DFT results

crystal  symmetry  case  functional  remark  result
Sc3GaO  Pm-3m  neutral O vacancy, 40-atom cell  r2SCAN  -  density of states within about 0.4 eV of the Fermi level 0.689 states/eV per atom
Co₂Pt₃  I4/mmm  -  PBEsol  -  elastic constant C13 193.6 GPa; elastic constant C33 360.6 GPa; elastic constant C44 135.9 GPa; largest spin moment on one atom 1.949 μB; Poisson's ratio (Hill average) 0.297; longitudinal speed of sound in a polycrystal 4.919 km/s
Ti4Fe2As3  Amm2  (010) surface, 22.1 Å film  SOGGA  doubtful  work function 3.93 eV
YNiGe2  Cmcm  (001) surface, 6.2 Å film  HSE06  -  density of states within about 0.2 eV of the Fermi level 0.611 states/eV per atom
Cs2GeBr3Cl2I  Cm  -  PBEsol  -  electron effective mass 0.32 electron masses
Mg6ZnIn2  P-62m  -  r2SCAN  -  density of states within about 0.4 eV of the Fermi level 0.366 states/eV per atom
Y2Pt3AuAl4  P-4m2  neutral Au interstitial, 30-atom cell  PBEsol  -  density of states within about 0.4 eV of the Fermi level 0.505 states/eV per atom
KSnH  P2₁/m  -  PBEsol  without LO-TO splitting  highest zone-center phonon 1461 cm⁻¹
HMnCl3  P-1  -  r2SCAN  not the ground state  largest spin moment on one atom 4.536 μB
BaCuSn  P4/nmm  (100) slab, 4.7 Å thick  LDA  -  work function 2.41 eV
LaMnFeSi₂  I-4m2  neutral iron vacancy, calculated in a cell of 25 atoms  PBEsol+DMFT  -  largest lasting moment of a d shell in the paramagnet 2.921 μB; largest instantaneous moment of a d shell 3.226 μB
Ru₂Ir₃Zn  P4/mmm  (110) slab, 5.7 Å thick  LDA  -  density of states within about 0.2 eV of the Fermi level 1.165 states/eV per atom
Cr₃CN  Cmcm  oxygen on the nitrogen site, 1 out of 6  HSE06  -  substitution energy -1.65 eV
KIBr6  P-1  neutral Br vacancy (next to 1 I), 24-atom cell  LDA  -  net spin moment of the cell 1 μB; largest spin moment on one atom 0.492 μB
Y₆Al₂O  Fm-3m  (111) slab, 5.5 Å thick  HISS  -  theoretical band gap 0.00 eV
Cd₃Zn₂SeTe₄  Imm2  (010) slab, 8.8 Å thick  HISS  -  theoretical band gap 2.39 eV